When IrPdB (Fdd2) is calculated with r²SCAN with spin-orbit coupling, the Fermi-surface-averaged spin splitting in r²SCAN is 78 meV.
When the scandium hafnium nitride ScHfN (P3m1) is calculated with r²SCAN with spin-orbit coupling, the Fermi-surface-averaged spin splitting in r²SCAN is 87 meV.
When ZnNb2SbTe3 (Pm) is calculated with r²SCAN with spin-orbit coupling, the Fermi-surface-averaged spin splitting in r²SCAN is 47 meV.
We ran symmetry alone (an inversion centre) on NbTe4 (niobium tetratelluride) (P4/ncc) and found that its Fermi-surface-averaged spin splitting in r²SCAN is 0.000 meV.
When the hafnium titanium nitride HfTi3N2 (Amm2) is calculated with r²SCAN with spin-orbit coupling, the Fermi-surface-averaged spin splitting in r²SCAN is 21 meV.